{"compound": "amorphous oxide with a metal composition of In:Ga:Zn = 2:1:3", "system": "nearest metal to an H on metal at interstitial H (charge -1)", "method": "HSE06 on r²SCAN geometries", "remark": "such values missed their lab check; a learned potential made the glass; some sites aren't minima in HSE06; some sites include a lasting rearrangement of the glass; most sites probably have a lower form", "average absolute value of e²qQ/h (C_Q) for ⁶⁷Zn at 17 such sites occupied by zinc [MHz]": 19.8, "smallest absolute ⁶⁷Zn NQCC (C_Q) of 17 sites with Zn in that position [MHz]": 8.7, "maximum magnitude of the ⁶⁷Zn quadrupolar coupling constant C_Q over 17 sites where that atom is Zn [MHz]": 39.2, "variability (1 SD) in the magnitude of the ⁶⁷Zn QCC (C_Q) across 17 Zn-occupied sites [MHz]": 7.2}
{"compound": "amorphous oxide with a metal composition of In:Ga:Zn = 10:1:1", "system": "metal atom (of those within 4 Å) whose 1s level changes most at an O vacancy (charge +2)", "method": "r2SCAN", "remark": "such values missed their lab check; a learned potential made the glass; some sites aren't minima in HSE06; some sites include a lasting rearrangement of the glass", "average absolute value of e²qQ/h (C_Q) for ⁶⁷Zn at 5 such sites occupied by zinc [MHz]": 30.8, "smallest absolute ⁶⁷Zn NQCC (C_Q) of 5 sites with Zn in that position [MHz]": 22.0, "maximum magnitude of the ⁶⁷Zn quadrupolar coupling constant C_Q over 5 sites where that atom is Zn [MHz]": 49.9, "variability (1 SD) in the magnitude of the ⁶⁷Zn QCC (C_Q) across 5 Zn-occupied sites [MHz]": 11.5}